Simulation summary

## HfNiGe in F-43m, (110) surface, 8.2 Å film
r²SCAN+rVV10 results
γ_surf: 2.6 J/m²

## tetragonal MnFePtNi3 in P4mm
HSEsol results
calculated band gap Eg: 0.0 eV